| Crystal | Case | Method | Remark | Anion vertical detachment energy (after anion rearrangement) [eV] |
|---|---|---|---|---|
| gaseous Sn(Me-amd)2 | name: bis(N,N'-dimethylacetamidinato)tin | B2GP-PLYP-D3(BJ)//ωB97X-D3(BJ) | not checked against measurements; the ion is at best metastable | 1.56 |